Computed values

Ta(NMe2)5 adsorbed on Ir(111), with a quarter layer of O in fcc hollows (2×2), coverage 0.98 per nm², intact by r2SCAN+rVV10 (remark: at best metastable, as a reacted form is lower in r2SCAN+rVV10) → net Bader charge of the adsorbate 0.49 e, Φ(with adsorbate) − Φ(without adsorbate) -2.16 eV
CCHCHCHC adsorbed on Mo/Si-terminated tetragonal MoSi2(110) by rev-vdW-DF2 → net Bader charge of the adsorbate -3.32 e, adsorption-induced work function shift Δφ for a surface area of 1.25 nm² per adsorbate -0.09 eV, highest harmonic vibrational frequency of the adsorbate 3035 cm-1
O₂ on NH-covered TiN(111) (θ = 1 ML NH, next-layer N sites), coverage 1.08 per nm², intact by r2SCAN+rVV10 (remark: an idealized termination; a bond of the surface opens) → net Bader charge of the adsorbate -1.15 e, Φ(with adsorbate) − Φ(without adsorbate) 1.71 eV, absolute Hirshfeld spin moment of the adsorbate 0.00 Bohr magnetons
CO₂ adsorbed on the bare (111) facet of Cu, coverage 1.14 per nm², intact by r2SCAN+rVV10 → net Bader charge of the adsorbate -0.05 e, Φ(with adsorbate) − Φ(without adsorbate) -0.13 eV
c-CH(SiH)CHCHCHCH on NiSi(111) with mixed Ni/Si termination by rev-vdW-DF2 → net Bader charge of the adsorbate -1.65 e, adsorption-induced work function shift Δφ for a surface area of 1.16 nm² per adsorbate -0.51 eV, highest harmonic vibrational frequency of the adsorbate 3002 cm-1
Zr(NMe2)4 adsorbed on hydroxylated rutile SnO2(110), with 4.7 terminal OH and 4.7 bridging OH per nm², coverage 0.78 per nm², intact by r2SCAN+rVV10 (remark: the gap nearly closes, so it's sensitive to the cell and method; at best metastable, as a reacted form is lower in r2SCAN+rVV10) → net Bader charge of the adsorbate 0.68 e, vacuum level shift upon adsorption -1.84 eV, absolute Hirshfeld spin moment of the adsorbate 0.75 Bohr magnetons
dicobalt hexacarbonyl tert-butylacetylene adsorbed on bare Ru(0001), coverage 0.63 per nm², intact by r2SCAN+rVV10 (remark: partly dissociated, with a bond stretched by over 18%) → net Bader charge of the adsorbate -2.38 e, Φ(with adsorbate) − Φ(without adsorbate) -0.03 eV
N,N'-dimethylacetamidine adsorbed on hydroxylated α-Al2O3(0001), with 15.3 bridging OH per nm², coverage 0.73 per nm², intact by r2SCAN+rVV10 → net Bader charge of the adsorbate 0.03 e, vacuum level shift upon adsorption -0.41 eV
SiH4 adsorbed on bare NiO(100), coverage 0.73 per nm², intact by r2SCAN+rVV10 (remark: no Hubbard U) → net Bader charge of the adsorbate 0.30 e, vacuum level shift upon adsorption 0.21 eV, absolute Hirshfeld spin moment of the adsorbate 0.02 Bohr magnetons
CHCHCH adsorbate on the Al/Ni-terminated NiAl(110) facet by rev-vdW-DF2 → net Bader charge of the adsorbate -1.63 e, adsorption-induced work function shift Δφ for a surface area of 0.94 nm² per adsorbate -0.39 eV, highest harmonic vibrational frequency of the adsorbate 2975 cm-1
CF₂ adsorbate on the (0001) surface of α-quartz SiO₂ with a geminal silanol coverage of 9.7 per nm², coverage 0.70 per nm², intact by r2SCAN+rVV10 (remark: at best metastable, as a reacted form is lower in r2SCAN+rVV10) → net Bader charge of the adsorbate 0.03 e, vacuum level shift upon adsorption -0.24 eV
CH3NC(CH2)NCH3 adsorbed on Si-terminated MnP-type RhSi(011) (axes b < a < c) by rev-vdW-DF2 → net Bader charge of the adsorbate -1.28 e, adsorption-induced work function shift Δφ for a surface area of 1.58 nm² per adsorbate -0.38 eV, highest harmonic vibrational frequency of the adsorbate 3130 cm-1
ClF₃/m-ZrO₂(1̄11) (clean surface), coverage 0.75 per nm², intact by r2SCAN+rVV10 (remark: at best metastable, as a reacted form is lower in r2SCAN+rVV10) → net Bader charge of the adsorbate -0.42 e, vacuum level shift upon adsorption 0.62 eV
Co(CH3CH(CH2)CH3)(tmeda)Cl adsorbed on Al/Co-terminated CoAl(110), tmeda: tetramethylethylenediamine by rev-vdW-DF2 (remark: a bond is so stretched that an adsorbate may be little more than its pieces) → net Bader charge of the adsorbate -0.80 e, adsorption-induced work function shift Δφ for a surface area of 1.6 nm² per adsorbate -1.13 eV, highest harmonic vibrational frequency of the adsorbate 3061 cm-1
Al(CH₃)₂ClF adsorbate on the Al/Ir-terminated IrAl(110) facet by rev-vdW-DF2 (remark: some starts fell apart, so it may be short-lived) → net Bader charge of the adsorbate 0.11 e, adsorption-induced work function shift Δφ for a surface area of 1.02 nm² per adsorbate 0.10 eV, highest harmonic vibrational frequency of the adsorbate 3014 cm-1
SiMe3Cl adsorbed on bare β-Ga2O3(010), coverage 0.73 per nm², intact by r2SCAN+rVV10 (remark: the surface is metastable, as it has a lower form; at best metastable, as a reacted form is lower in r2SCAN+rVV10) → net Bader charge of the adsorbate 0.13 e, vacuum level shift upon adsorption -1.16 eV
CH₃CCH₂_ad on N-term. ε-TaN(101̄1) by rev-vdW-DF2 → net Bader charge of the adsorbate -1.18 e, adsorption-induced work function shift Δφ for a surface area of 1.12 nm² per adsorbate -0.38 eV, highest harmonic vibrational frequency of the adsorbate 2998 cm-1
Mo(C₆H₆)/Mo(110) adsorption system by rev-vdW-DF2 → net Bader charge of the adsorbate -1.05 e, adsorption-induced work function shift Δφ for a surface area of 1.12 nm² per adsorbate -0.88 eV, highest harmonic vibrational frequency of the adsorbate 3067 cm-1
BuSH adsorbed on β-Si3N4(0001) with 6.0 F and 6.0 NH per nm², coverage 0.67 per nm², intact by r2SCAN+rVV10 → net Bader charge of the adsorbate 0.05 e, vacuum level shift upon adsorption -0.36 eV
benzene adsorbed on Si(100)-(2×1), with one OH and one H on each dimer, and every OH on the same side of the row, coverage 0.85 per nm², intact by r2SCAN+rVV10 → net Bader charge of the adsorbate 0.02 e, vacuum level shift upon adsorption -0.14 eV
Mo/N-terminated β-Mo₂N(001) with adsorbed MoO₂(NH)Br by rev-vdW-DF2 (remark: the program warned about an electronic state) → net Bader charge of the adsorbate -1.72 e, adsorption-induced work function shift Δφ for a surface area of 1.08 nm² per adsorbate 0.37 eV, highest harmonic vibrational frequency of the adsorbate 3404 cm-1
SiN(CH₃)₂ on Si-terminated HfSi(210) (b < c < a setting) by rev-vdW-DF2 → net Bader charge of the adsorbate -0.41 e, adsorption-induced work function shift Δφ for a surface area of 1.07 nm² per adsorbate -0.39 eV, highest harmonic vibrational frequency of the adsorbate 3020 cm-1
CH₃CH(CH₃)C(CH₃)CH₃ surface species on a RuAl(100) slab with aluminum termination by rev-vdW-DF2 → net Bader charge of the adsorbate -0.89 e, adsorption-induced work function shift Δφ for a surface area of 1.07 nm² per adsorbate 0.08 eV, highest harmonic vibrational frequency of the adsorbate 3016 cm-1
SiHCH₃ surface species on a TaSi₂(101̄2) slab with silicon termination by rev-vdW-DF2 (remark: the surface itself rearranges) → net Bader charge of the adsorbate -0.24 e, adsorption-induced work function shift Δφ for a surface area of 1.53 nm² per adsorbate -0.28 eV, highest harmonic vibrational frequency of the adsorbate 3033 cm-1